r2SCAN+rVV10 gives C₁₆H₁₂FeN₈ (space group #15) a Fe-site V_zz of 3.32 ×10²¹ V/m² and an electric field gradient asymmetry η at the iron nucleus of 0.82.
r2SCAN gives Ru₄MnV₅ (space group #123) a net magnetic moment μ of 0.27 μ_B/atom.